First-principles data

## Ba12CaAg6 (Im-3, no. 204)
DFT (r2SCAN) results
EFG V_zz (Ba): -3.00 ×10²¹ V/m²
electric field gradient asymmetry η at the barium nucleus: 0.65
Ba quadrupolar coupling constant C_Q (absolute value): 17.1 MHz
highest Ba NQR frequency: 9.14 MHz
EFG V_zz (Ca): 0.00 ×10²¹ V/m²
EFG V_zz (Ag): 7.64 ×10²¹ V/m²

## Ba5Al5Sn (P-6m2, no. 187)
DFT (r2SCAN) results
avg. Bader charge (Ba): 1.08 e
avg. Bader charge (Al): -0.65 e
avg. Bader charge (Sn): -2.13 e

## Ca2TaN3 (Cmc2_1, no. 36)
DFT (r2SCAN) results
C44: 79.0 GPa
C55: 70.1 GPa
C66: 22.6 GPa

## SrNbO3 (R-3c, no. 167)
DFT (r2SCAN) results
product of resistivity and electron mean free path along the least favourable axis: 14.8 ×10⁻¹⁶ Ω m²

## SnP4 (P21/c)
DFT (r2SCAN) results
interband part of Im ε(ω) at a photon energy of 0.5 eV: 15
interband part of Im ε(ω) at a photon energy of 0.75 eV: 18
interband part of Im ε(ω) at a photon energy of 1 eV: 16
interband part of Im ε(ω) at a photon energy of 1.25 eV: 18
interband part of Im ε(ω) at a photon energy of 1.5 eV: 18
interband part of Im ε(ω) at a photon energy of 2 eV: 17

## Ca2MgO3 (Immm, no. 71)
DFT (r2SCAN) results
E_f: -3.04 eV per atom

## Mg4Ag2Zn2Ga (P-1, no. 2)
DFT (r2SCAN) results
mean Mg Bader volume: 6.9 Å^3
mean Ag Bader volume: 27.7 Å^3
mean Zn Bader volume: 27.2 Å^3
mean Ga Bader volume: 25.3 Å^3

## Ga2Ti5N3 (R-3m, no. 166)
DFT (r2SCAN) results
R(450 nm): 54 %
R(550 nm): 55 %
R(633 nm): 57 %
R(650 nm): 58 %

## ReAl12 (Im-3, no. 204)
DFT (r2SCAN) results
density of states at the Fermi level with spin-orbit coupling: 0.19 per eV per atom

## HfNiAl2 (Cmcm, no. 63)
DFT (r2SCAN) results
E_f: -0.63 eV per atom

## Pd2OF2 (I41/amd)
DFT (r2SCAN) results
Pugh's ductility index (B/G): 4.89
v_l: 3.77 km s⁻¹
S-wave velocity V_S: 1.51 km s⁻¹
average speed of sound: 1.71 km s⁻¹
Debye temperature (Θ_D): 192 K
minimum lattice thermal conductivity κ_min: 0.54 W/m·K

## Hf5ZrRu4 (P4/mmm, no. 123)
DFT (r2SCAN) results
unscreened Drude plasma energy: 3.49 eV
smallest principal value of unscreened ħω_p: 2.34 eV
lowest bulk plasmon energy: 13.16 eV
α_s (opaque sample): 44 %
fraction of daylight transmitted by a 10-nm-thick film: 21 %
spectral width of the hyperbolic regime: 0.00 eV

## Sn5Bi (P6/mmm, no. 191)
DFT (r2SCAN) results
E_f: 0.15 eV per atom

## Pd3Cu12Au (P4/mmm, no. 123)
DFT (r2SCAN) results
density of states at the Fermi level: 0.32 per eV per atom

## TaRu (P4/mmm)
DFT (r2SCAN) results
per-atom electron population of the occupied Ta(5d) states: 3.8
mean energy of the filled tantalum 5d states measured from the Fermi level: -3.47 eV
per-atom electron population of the occupied Ru(4d) states: 7.3
mean energy of the filled ruthenium 4d states measured from the Fermi level: -3.43 eV

## KPt2S3 (R-3m)
r2SCAN shifted to the HSE06 gap results
n_∞: 2.73
optical permittivity ε_opt: 7.47
589 nm refractive index: 3.21
long-wavelength birefringence: 0.627
birefringence at 589 nm: 0.808
absorption threshold for vertical transitions at α = 1 μm⁻¹: 2.15 eV